Calculated properties

DFT-PBEsol run on SrHfP₂ (R3̄m, No. 166) finished: mean atomic volume = 21.9 Å^3/atom
DFT-PBEsol run on BaMgO₂ (Cmcm, No. 63) finished: static relative permittivity = 19.2